With DFT (PBEsol), we obtain for a neutral Zn vacancy (site 2 of 2) in MgZn3Si2O8 in C2 (28-atom cell) a M_tot per cell of 2 Bohr magnetons and a largest local magnetic moment (spin contribution) of 0.221 Bohr magnetons.

Calculations on a neutral Zn vacancy in Zr3Co2Zn in P4/mmm (24-atom cell) with HSE06 hybrid DFT yield a spin polarization around the Fermi energy of 39.36 % and a largest local magnetic moment (spin contribution) of 1.811 Bohr magnetons.

With r2SCAN meta-GGA, we obtain for the (11-20) surface of BaCu2Al in R-3m (12.8 Å film) a ⟨d_NN⟩ of 2.639 Å, a vertical distance between the film's topmost and bottommost nuclei of 11.81 Å and a min. internuclear distance of 2.421 Å.

With DFT-LDA, we obtain for neutral aluminum on the selenium site (AlSe) in AlSeAt in C2/m, #12 (36-atom supercell) a M_tot per cell of 1 Bohr magnetons and a largest local magnetic moment (spin contribution) of 0.325 Bohr magnetons.